Formula, Space group, System, experiment, Method, Remark, Result
CdZnTe2, R3m, Te on Cd's site, -, r²SCAN+rVV10 with HSE06 band edges, -, transition level ε(+/2+) measured from the VBM 0.14 eV; transition level ε(+/2+) measured down from the CBM 1.55 eV; transition level ε(0/+) measured from the VBM 0.55 eV; transition level ε(0/+) measured down from the CBM 1.14 eV; transition level ε(-/0) measured from the VBM 1.11 eV; transition level ε(-/0) measured down from the CBM 0.57 eV
SrAlF5, "P21/c, monoclinic", Sr self-interstitial (Sr_i), -, r²SCAN with HSE06 band edges, further charges may be stable, emission FWHM at 300 K for hole capture in charge state +1 0.65 eV
GaAl3As4, "P-43m, cubic", H at an interstitial site (H_i), -, r²SCAN with HSE06 band edges, -, transition level ε(-/+) measured from the VBM 1.02 eV; transition level ε(-/+) measured down from the CBM 0.88 eV
tetragonal U3Si, -, -, formation enthalpy = -22 kcal/mol (298 K), r2SCAN meta-GGA, -, E_form -0.25 eV/atom
KAl2(PO4)2(OH)·4H2O(010) surface, "Pba2, orthorhombic", "terminated by O over H, O (out of OH), H (out of OH) and O, from the bulk band edges", -, HSE06 hybrid DFT, -, valence band maximum below the vacuum level 8.19 eV
GaTi2V2Se8(011) surface, "Imm2, orthorhombic", "terminated by Ti over 3 Se, from the bulk band edges", -, r2SCAN meta-GGA, -, E_vac − E_CBM 3.88 eV
rhombohedral YOF, -, -, -, r²SCAN with HSE06 band edges, -, p-type pinning energy E_pin(p) − E_VBM 1.86 eV
Nb3Te0.75Sn0.25, "Pm-3n, cubic", randomly mixed alloy, -, r2SCAN meta-GGA, -, E_form -0.26 eV/atom
ZnZrNb2O8, "P2, monoclinic", "F incorporated on the O sublattice (F_O), atomic position 2e: 0.28, 0.8, 0.81", -, r²SCAN with HSE06 band edges, -, unpaired electron count at charge +1 0.00; unpaired electron count at charge 0 1; unpaired electron count at charge -1 0.00
monoclinic CaGa2O4, -, "Cr incorporated on the Ga sublattice (Cr_Ga), lattice site 4e (0.24, 0.06, 0.37), growth environment where the defect forms most readily", -, r²SCAN with HSE06 band edges, -, midgap formation energy 0.56 eV
Co5Ga(010) surface, "C2/m, monoclinic", terminated by half a plane of CoGa over 2 Co, -, r2SCAN meta-GGA, -, on-site magnetic moment μ of the outermost Co atoms 1.91 μ_B
rock salt MgSe, "Fm-3m, cubic", Mg vacancy (V_Mg), -, r²SCAN with HSE06 band edges, -, transition level ε(2-/-) measured from the VBM 0.81 eV; transition level ε(2-/-) measured down from the CBM 1.84 eV